First-principles data

Task: estimate the a learned potential, on a structure that the potential relaxed and DFT didn't result for Zr3ZnAl (space group P213).
Answer: mean atomic volume of the structure optimised with a machine-learned potential and not with DFT 19.40 Å³/atom, E_f (MLIP energy and geometry, not DFT-relaxed) -0.254 eV/atom and ML-potential decomposition energy (negative if stable, structure relaxed by the potential and not by DFT) 95 meV per atom